Simulation summary

SCAN+rVV10 run on hexagonal Fe1 Pb1 Ti1 (P63/mmc) (remark: not the ground state; doubtful: it includes the strain energy of another functional's geometry) finished: formation energy = 0.07 eV/atom
DFT (LDA) run on trigonal S2 Sc2 Se3 Zn2 (P-3m1) finished: formation energy = -1.02 eV/atom
r2SCAN+D3(BJ) run on triclinic N4 S3 Se1 Sr10 (P1), (010) in-plane biaxial strain of -1% finished: mean electron effective mass = 0.32 m_e
DFT-r2SCAN run on WSTe (P3m1) finished: theoretical band gap = 0.00 eV
DFT-PBEsol run on trigonal F6 Pt1 Tl2 (P-3m1) finished: lowest optical phonon at the zone centre (negative if imaginary) = 34.51 cm⁻¹
DFT-r2SCAN run on tetragonal Ge2 Ru1 Ti2 (P4/mbm) finished: formation energy = -0.63 eV/atom
DFT-PBEsol run on chalcopyrite CdSnAs2 (I-42d), -1.5% biaxial strain in the (110) plane finished: volume = 27.5 Å³/atom
DFT (LDA) run on tetragonal Ag3 Co1 Ni4 (P4mm) finished: net magnetic moment = 0.46 μB/atom
DFT-PBEsol run on orthorhombic Ca2 Co2 Cu1 (Immm), parallel spin configuration finished: theoretical band gap = 0.00 eV
HSE06+D3(BJ) run on monoclinic Br1 C6 Cl4 N1 O1 (P21) finished: theoretical band gap = 2.58 eV
DFT (LDA) run on monoclinic Ag1 S2 Y1 (C2/m) finished: mean electron effective mass = 0.84 m_e
DFT-HSE06 run on orthorhombic Ca1 Ni2 O3 (Immm) finished: net magnetic moment = 0.67 μB/atom
DFT-PBEsol run on tetragonal O6 Pb2 Sc1 Ta1 (P4/mbm) finished: volume = 13.2 Å³/atom
PBE0 run on monoclinic Cd1 Mn1 Se2 (Cm), (001) in-plane biaxial strain of -0.8% finished: largest spin moment on one atom = 4.463 μB
DFT-PBEsol run on monoclinic Pb6 S5 Se1 (C2/m), +0.8% strain applied along the [100] axis finished: volume = 26.2 Å³/atom
DFT (LDA) run on monoclinic S8 Sn2 Ti1 Zr1 (C2/m) (remark: doubtful: the gap is so narrow that the bands may be crossed or inverted) finished: theoretical smallest direct gap = 0.079 eV
DFT-r2SCAN run on monoclinic Ag2 Cd1 S1 Si1 Te3 (Cm) finished: hole mass (harmonic mean over directions) = 0.533 m_e
DFT-PBEsol run on trigonal Co5 Pd1 (P-3m1) finished: volume = 11.3 Å³/atom
vdW-DF3-opt2 run on trigonal Hf1 Nb1 Pt1 S6 (P3m1) finished: formation energy = -1.13 eV/atom
DFT-PBEsol run on triclinic Ag3 Co3 Ni1 Ru1 (P1), P1 ordered phase, 53% dissimilar pairs finished: formation energy = 0.34 eV/atom
DFT-r2SCAN run on monoclinic Fe1 Mn5 Pt6 (C2/m) (remark: not the ground state) finished: density of states within about 0.4 eV of the Fermi level = 0.465 states/eV per atom, spin polarisation near the Fermi level = -22.26 %, largest spin moment on one atom = 4.103 μB
DFT (LDA) run on tetragonal carbon diselenide (P42/mnm), 0.5 GPa finished: volume = 24.7 Å³/atom
N12-SX run on trigonal Pt2 S2 Se4 Sn1 (P-3m1) finished: theoretical band gap = 0.31 eV
MS2 run on CdSe (Fm-3m), +1.5% uniaxial strain along [001] finished: density of states within about 0.2 eV of the Fermi level = 0.212 states/eV per atom, mean Fermi velocity = 3.419 10⁵ m/s, energy relative to the unstrained cell = 1.360 meV/atom, uniaxial stress, positive in tension = 1.276 GPa